Calculated properties

monoclinic BiAsSe in C2/m, external pressure of 1.5 GPa by LDA -> softest optical mode frequency at q = 0 (negative if unstable) -48.07 cm^-1
orthorhombic Y2PtCu in Amm2 by GGA-PBEsol -> softest optical mode frequency at q = 0 (negative if unstable) 99.82 cm^-1
tetragonal MoPdNi2Ge2 in P4mm, uniaxial [001] strain of -1.5% by SevenNet-l3i5 (machine-learned potential) -> softest optical mode frequency at q = 0 (negative if unstable) 81.41 cm^-1
monoclinic ordered Mo0.25W0.75O3 in Pm, ε_biax = +1.6% in the (001) plane by PET-MAD-S 1.6 (machine-learned potential) -> softest optical mode frequency at q = 0 (negative if unstable) -195.2 cm^-1